First-principles data

With MS1, we obtain for W5Ag3 (Immm, no. 71) a density of electronic states g(E) within roughly 0.2 eV on either side of the Fermi level of 0.640 states/eV per atom.

Calculations on SiSn (Fmmm) with DFT-r2SCAN yield a density of electronic states g(E) within roughly 0.2 eV on either side of the Fermi level of 0.052 states/eV per atom.

Calculations on the BaPdSbO6(11-20) surface (P312, no. 149) (slab thickness = 5.3 Å) with DFT-r2SCAN yield a density of electronic states g(E) within roughly 0.2 eV on either side of the Fermi level of 0.573 states/eV per atom.

With DFT-r2SCAN, we obtain for the (100) surface of Sc3As2Se (Immm) (7.6 Å film) a density of electronic states g(E) within roughly 0.2 eV on either side of the Fermi level of 0.496 states/eV per atom.

Calculations on the (100) surface of ZrIrP (Pnma) (16.2 Å film) with DFT-PBEsol yield a density of electronic states g(E) within roughly 0.2 eV on either side of the Fermi level of 0.330 states/eV per atom.

Calculations on the YbAu2(110) surface (I4/mmm, no. 139) (slab thickness = 10.3 Å) with DFT-PBEsol (remark: doubtful) yield a density of electronic states g(E) within roughly 0.2 eV on either side of the Fermi level of 5.015 states/eV per atom.

With DFT-HSE06, we obtain for Pd3CuIn2 (P4/mmm) a density of electronic states g(E) within roughly 0.2 eV on either side of the Fermi level of 0.320 states/eV per atom.

Calculations on a (100) slab of LaAuInGa2 (~9 Å thick ({100} of the parent tetragonal lattice), outermost Ga replaced by Tl) with DFT-r2SCAN yield a density of electronic states g(E) within roughly 0.2 eV on either side of the Fermi level of 0.657 states/eV per atom.

With DFT-r2SCAN, we obtain for the SrAg4(100) surface (I4/mmm, no. 139) (slab thickness = 6.4 Å) (remark: doubtful) a density of electronic states g(E) within roughly 0.2 eV on either side of the Fermi level of 0.369 states/eV per atom.

With DFT-HSE06, we obtain for the CaLa4Y(110) surface (P4/mmm, no. 123) (slab thickness = 10.4 Å) a density of electronic states g(E) within roughly 0.2 eV on either side of the Fermi level of 1.200 states/eV per atom.

With DFT (LDA), we obtain for the La2AuCu(100) surface (Pmn21, no. 31) (slab thickness = 9.3 Å) (remark: doubtful) a density of electronic states g(E) within roughly 0.2 eV on either side of the Fermi level of 0.988 states/eV per atom.

With r2SCAN-L, we obtain for Cu3Al2 (R-3m, no. 166) a density of electronic states g(E) within roughly 0.2 eV on either side of the Fermi level of 0.260 states/eV per atom.

Calculations on the Sc3RhPd2Ga3(10-10) surface (P-62m, no. 189) (slab thickness = 6.3 Å) with DFT-PBEsol yield a density of electronic states g(E) within roughly 0.2 eV on either side of the Fermi level of 0.910 states/eV per atom.

Calculations on the MgPtAgGa(110) surface (F-43m, no. 216) (slab thickness = 6.7 Å) with DFT-r2SCAN (remark: doubtful) yield a density of electronic states g(E) within roughly 0.2 eV on either side of the Fermi level of 0.324 states/eV per atom.

With DFT-PBEsol, we obtain for a (111) film of AuGa2 (about 10 Å thick, with In for the outermost Ga) a density of electronic states g(E) within roughly 0.2 eV on either side of the Fermi level of 0.435 states/eV per atom.

Calculations on LaPd2Sn2 (C2/m, no. 12) with DFT-HSE06 yield a density of electronic states g(E) within roughly 0.2 eV on either side of the Fermi level of 0.419 states/eV per atom.

Calculations on the Pt3Pd2Zn4(11-20) surface (P-3m1, no. 164) (slab thickness = 8.5 Å) with r2SCAN+rVV10+SOC yield a density of electronic states g(E) within roughly 0.2 eV on either side of the Fermi level of 0.334 states/eV per atom.

Calculations on the VMoSi(10-10) surface (P-62m, no. 189) (slab thickness = 11.5 Å) with DFT-r2SCAN yield a density of electronic states g(E) within roughly 0.2 eV on either side of the Fermi level of 0.689 states/eV per atom.

Calculations on a (11-20) film of W2Al (about 13 Å thick ({110} on the underlying cubic axes), with Pt for the outermost Al) with DFT-PBEsol yield a density of electronic states g(E) within roughly 0.2 eV on either side of the Fermi level of 0.739 states/eV per atom.

With GAM, we obtain for the LaY2RhPd2Sn3(010) surface (Amm2, no. 38) (slab thickness = 12.9 Å) a density of electronic states g(E) within roughly 0.2 eV on either side of the Fermi level of 0.588 states/eV per atom.

With DFT-HSE06, we obtain for Au5In (P2/m, no. 10) a density of electronic states g(E) within roughly 0.2 eV on either side of the Fermi level of 0.252 states/eV per atom.

Calculations on the Co4PdNi(11-20) surface (P-6m2, no. 187) (slab thickness = 5.1 Å) with DFT-PBEsol yield a density of electronic states g(E) within roughly 0.2 eV on either side of the Fermi level of 1.157 states/eV per atom and a maximum atom-resolved spin moment of 1.958 μB.

With HSE03, we obtain for the MgCu3Zn2(10-10) surface (P63/mmc, no. 194) (slab thickness = 10.8 Å) a density of electronic states g(E) within roughly 0.2 eV on either side of the Fermi level of 0.305 states/eV per atom.

Calculations on Ti4MnIr (P4/mmm, no. 123) with DFT-HSE06 yield a density of electronic states g(E) within roughly 0.2 eV on either side of the Fermi level of 0.681 states/eV per atom, a near-E_F spin polarization of -3.79 % and a maximum atom-resolved spin moment of 0.152 μB.